Calculated properties

| compound | symmetry | theory | result |
|---|---|---|---|
| MoFe2Pt | I-4m2 | r²SCAN | interband ε2 (3 eV) 31; interband ε2 (5 eV) 7.3 |
| Hf6ZnGa | P4/mmm | r²SCAN | interband ε2 (3 eV) 13; interband ε2 (5 eV) 8.3 |
| GdAu2 | I4/mmm | r²SCAN | interband ε2 (3 eV) 11; interband ε2 (5 eV) 8.8 |
| Hf3Cu4Ge2 | P-62m | r²SCAN | interband ε2 (0.5 eV) 33; interband ε2 (0.75 eV) 30; interband ε2 (1 eV) 26; interband ε2 (1.25 eV) 20; interband ε2 (1.5 eV) 22; interband ε2 (2 eV) 21 |